DFT results

tetragonal Co4PtNi4 (I4/mmm, No. 139)
functional: PBEsol
net magnetic moment μ: 1.1 μ_B/atom

trigonal Ba2Li6In (P-3m1, No. 164), uniaxial strain ε = +1.5% along [0001]
functional: HSE06
remark: doubtful: the k-mesh, or the interpolation on it, may be too coarse
DOS near E_F (about ±0.2 eV): 0.427 states/eV per atom
strain energy: 0.101 meV atom⁻¹
uniaxial stress (+ tensile, − compressive): 0.235 GPa